Computed values

product complex of the gas-phase protolysis Cu(iPr-amd) + HCOOH → Cu(HCOO) + HiPr-amd, singlet; HiPr-amd: N,N'-diisopropylacetamidine, iPr-amd: N,N'-diisopropylacetamidinate
functional: ωB97X-D3(BJ)
Cu–N distance (bond broken in the reaction): 1.90 Å
Mayer bond order of the reaction's scissile Cu–N bond: 0.65
H–O distance (bond broken in the reaction): 1.94 Å
Mayer bond order of the reaction's scissile H–O bond: 0.11
r_Cu–O (bond formed during the reaction): 1.89 Å
Mayer bond order of the Cu–O bond formed in the reaction: 0.71

aqueous-phase [Ni(CH$_2$N$_5$)$_2$(H$_2$O)$_4$], octahedral, triplet, ligand bound by 2 ring N; ligand, in any protonation state: 5-aminotetrazolate
functional: ωB97M-V/SMD//B3LYP-D4 with no outer waters
highest occupied molecular orbital (HOMO) energy: -8.691 eV
LUMO energy (may be a diffuse state): 0.696 eV
continuum solvation free energy ΔG$_{solv}$: -175.0 kJ mol⁻¹
dipole magnitude: 11.90 D

fluorinated monoclinic HfO2(-111), with 18.3 F per nm², ligand transfer F* + SiHCl(CH3)2 → Cl* + SiHF(CH3)2, which hands Cl to a top Hf atom (originally bonded to 5 F and 3 O), 1.31 nm² cell
functional: rev-vdW-DF2//r2SCAN+rVV10
remark: not checked against measurements; the ligand ends on another atom; the starting site has a lower form; the surface is metastable, as it has a lower form
ΔE$_r$ from isolated reactants to desorbed products: 0.09 eV

amorphous 1:1:4 indium-gallium-zinc oxide, Zn atom (bonded to 4 O; 3.27 Å from the defect) at an O vacancy holding two H (charge +2; as one H on metal and a hydroxyl; the missing O was bonded to 1 Ga and 2 Zn; nearest metals Ga at 1.8 Å, Zn at 1.9 Å, Zn at 2.9 Å, Ga at 3.3 Å and Zn at 3.4 Å)
functional: DFT (r2SCAN)
remark: such values missed their lab check; a learned potential made the glass
⁶⁷Zn NQCC (C_Q): 26.1 MHz
quadrupolar asymmetry: 0.79

gas-phase protolysis ScCp3 + HCl → ScCp2Cl + CpH
functional: PW6B95-D3(BJ) on a saddle from the learned potential OrbMol-v2
remark: not checked against measurements; DFT didn't confirm this saddle
relative electronic energy ΔE of the singlet TS (separated reactants as zero): 0.5 kJ mol⁻¹

the reaction Ti(N(CH3)2)4* → Ti(N(CH3)2)3* + N(CH3)2* on Si-terminated C49-TiSi2(021) (axes a < c < b)
functional: harmonic transition-state theory on rev-vdW-DF2
remark: this method missed its lab check on barriers
log10 of the forward rate coefficient in s⁻¹ at 200 °C: 9.0
log10 of the forward rate coefficient in s⁻¹ at 300 °C: 9.7
log10 of the forward rate coefficient in s⁻¹ at 400 °C: 10.2
log10(k$_{rev}$/s⁻¹) at 300 °C, per site at unit coverages: -1.1
log10 of the probability of reaction per surface impingement from the gas at 300 °C: -0.1

Cu [Fm-3m], cleavage along a (111) plane doped with S at Cu sites, Γ_S = 4.52 nm⁻² (1 per 4 primitive 2D cells), cell charge q = 0, cleaved between atomic planes spaced by 2.06 Å
functional: r2SCAN+rVV10 on r2SCAN geometries
remark: not checked against measurements
W$_{sep}$(with S) − W$_{sep}$(pure) per S atom for rigid cleavage: -1.39 eV
peak cohesive stress in unrelaxed cleavage, approximated by the stress at r2SCAN's peak-stress opening: 16.9 GPa
peak traction change Δσ$_{max}$/σ$_{max}$,0 relative to the pure crystal (estimated at the r²SCAN peak opening): -29.9 %

gas-phase ion-pair formation e⁻ + Ti(NH2)3(NMe2) → Ti(NH2)3⁺ + NMe2⁻ + e⁻
functional: r2SCAN-D4//ωB97X-D3(BJ)
remark: not checked against measurements
0 K thermochemical threshold energy: 8.97 eV

a shorted capacitor of wurtzite Al0.67Sc0.33N (0001) between Pt(111) electrodes, 8 cation planes thick, ordered alloy with zigzag chains of the rarer cation, fcc Pt strained to fit the film, abrupt single-domain model, with 1/3 H added for each outermost cation at its top interface, polarized toward the top interface, at the interface that the polarization points away from
functional: r2SCAN+rVV10
remark: not checked against measurements
interface distance d from the film's terminal cations to the electrode's first atomic layer: 2.57 Å
vertical buckling in the electrode's terminating layer at the interface: 0.39 Å
Bader charge summed over the near half of the electrode, per interface area: 0.66 e/nm²
average Bader charge of the film's outermost N atoms: -1.82 e
greatest out-of-plane protrusion of the film's N atoms past its interfacial cation layer: 0.50 Å

gas-phase dissociation SnEtCl3⁺ → SnEtCl2 + Cl⁺
functional: ωB97M-V//ωB97X-D3(BJ)
remark: not checked against measurements
D(0 K): 6.89 eV

am-Ga$_2$O$_3$, O atom (bonded to 3 Ga at 1.82 to 1.95 Å) (the higher in coupling of 2 such), quenched structure 2, no defects
functional: HSE06 on r2SCAN geometries
remark: such values missed their lab check; a learned potential made the glass
¹⁷O quadrupole coupling C_Q (eQV_zz/h): 6.03 MHz

InGaZnO$_4$ [P2/m], zinc on the indium site (Zn$_{In}$), cation-ordered structure, In site coordinated by 6 O, average distance 2.19 Å, total magnetic moment 2 μB for q = +1 and 1 μB for q = 0
functional: HISS
remark: one vibration describes it poorly; such barriers missed their lab check, and real ones can be far lower
electron capture barrier E$_b$ (classical, CCD, initial charge state q = +1): 1.72 eV

amorphous Si$_{28}$B$_{24}$N$_{54}$C$_8$H$_{10}$ cell representing SiBCN with 8 at.% H, one Ar atom, migration bottleneck in a single cell, within a ring of 3 Si, 4 B, 1 C and 6 N, nearest atom of the unperturbed glass 1.37 Å from the center, Ar–H the shortest contact at 2.17 Å
functional: r2SCAN on r2SCAN+rVV10 geometries
remark: not checked against measurements; the glass is a bond-switching model
gas permeation barrier, taken as the maximum insertion energy along the easiest path through the glass with respect to the free gas: 2.65 eV
percolation barrier for diffusion through the glass, measured from the deepest site: 2.76 eV

ScSi [Cmcm]
functional: PBEsol + defect scattering theory
remark: not checked against measurements; this defect holds the excess only below a site fraction of about 3e-03 at 400 °C; it's magnetic in only some functionals
residual resistivity per at.% excess Sc in the dilute limit, with Si vacancies as the compensating defect: 95.8 uOhm cm

diamond-cubic Ge, substitutional phosphorus next to substitutional phosphorus (P$_{Ge}$–P$_{Ge}$), lowest-energy configuration for each charge state
functional: hybrid DFT (HSE06)
remark: the pair may not be bound
ε(+2/+1) − E$_{VBM}$ at ΔV/V = -1.5% (hydrostatic): 0.197 eV
ε(+2/+1) − E$_{VBM}$ at ΔV/V = +1.5% (hydrostatic): 0.176 eV
(+2/+1) transition level above the valence band maximum under -2% biaxial (001) in-plane strain, for the lowest-energy orientation: 0.089 eV
Fermi level above E$_V$ at which the stable charge state changes between +2 and +1, for the lowest-energy defect orientation at -1% strain under uniaxial stress along [110]: 0.087 eV
Fermi level above E$_V$ at which the stable charge state changes between +2 and +1, for the lowest-energy defect orientation at +1% strain under uniaxial stress along [110]: 0.100 eV

V_O near the a-HfO$_2$/a-In$_3$GaZn$_2$O$_8$ interface, with the Fermi level at the a-In$_3$GaZn$_2$O$_8$ VBM and O$_2$ molecules as reference state, 4.4 Å into a-HfO$_2$ from interface 1, 3 hafnium neighbors
functional: hybrid DFT (HSE06)
remark: one site in one model; the defect moves or rebonds away from this site; not converged with the cell's size; a lower structure may be missing; not checked against measurements
ΔH$_f$ (q = +2): -1.95 eV

gas-phase reaction RhCl(CO)2 + SiH4 → RhH(CO)2 + SiH3Cl
functional: ωB97M-V//PBE0-D3(BJ)
remark: not checked against measurements
ΔH_298K for the reaction: -2.4 kJ mol⁻¹
reaction free energy at 298 K and 1 bar: -8 kJ mol⁻¹
reaction free energy at 500 K and 1 bar: -13 kJ mol⁻¹
reaction free energy at 700 K and 1 bar: -19 kJ mol⁻¹

a free-standing (100) film of 6 cation layers cut from brookite (Pbca) TiO2, indexed on a 9.2 × 5.4 × 5.1 Å cell, in-plane lattice relaxed, with areas as cut, bare
functional: r2SCAN on r2SCAN+rVV10 geometries
remark: not checked against measurements
surface energy γ (mean of both faces): 1.07 J m⁻²
absolute electrostatic potential energy difference between the vacuum regions on either side of the slab: 0.00 eV

SiO$_2$ (amorphous, Si-CH$_3$ surface density 4.1/nm²), HfCl4 adsorbed, 1.45 nm² supercell
functional: optB88-vdW//r2SCAN+rVV10
remark: not checked against measurements; one patch of a glass that a learned potential made; the slab may have a lower form
molecular adsorption energy, E(surface + molecule) − E(surface) − E(molecule): -0.99 eV

interstitial Mg in a-Si:H with 10 at.% H, E$_F$ = (E$_{VBM}$ + E$_{CBM}$)/2
functional: DD-PBE0 on r2SCAN geometries
remark: not checked against measurements; a learned potential made the glass; no lower charge was tried
minimum-energy charge state q: 0.00 e

thermal ALD of CoAl on Al/Co-terminated CoAl(110) from CoCp2, then AlI3, then H2, doses: 10 Pa for 2 s then 100 Pa for 10 s then 100 Pa for 10 s, with 5 s purges
functional: a mean-field microkinetic model on r2SCAN+rVV10//rev-vdW-DF2 (worse than guessing on published processes)
remark: this model missed its lab check; the model has no sink for the precursor's carbon, so any that stays limits growth; the slab's lower magnetic state isn't used; self-limited growth, off the film's composition
net Al GPC at 400 °C: 0.23 atoms/nm²
net Co GPC at 400 °C: 2.0 atoms/nm²

P42/nmc tetragonal HfO$_2$ containing 12.5% scandium and 12.5% tantalum on the metal sites, fully relaxed, single Hf$_{24}$Sc$_4$Ta$_4$O$_{64}$ SQS
functional: hybrid DFT (HSE06)
remark: not checked against measurements; the tetragonal cell is distorted, and is tetragonal only on average
⟨ε$_∞$⟩: 4.47

gas-phase reaction As(hmds)3 → As(hmds)2 + hmds, hmds: bis(trimethylsilyl)amido
functional: a collision-limit estimate on ωB97M-V//PBE0-D3(BJ)
remark: not checked against measurements
log10 of an upper bound on the high-pressure rate constant in s⁻¹ at 200 °C: -2.4
log10 of an upper bound on the high-pressure rate constant in s⁻¹ at 300 °C: 2.2
log10 of an upper bound on the high-pressure rate constant in s⁻¹ at 400 °C: 5.4

H/Si(001)-(2×1) surface, reaction SiH3CH3(g) + H* → SiH2CH3* + H2(g) (exchange with a surface group; the two bonds swap partners) at a surface Ge atom next to Si, 2.36 nm² supercell
functional: RPBE//r2SCAN+rVV10
remark: not checked against measurements; a state may be no true minimum
reaction energy ΔE$_r$ before product desorption, referenced to the separated reactants: -0.06 eV
desorption energy of the gaseous byproduct: 0.02 eV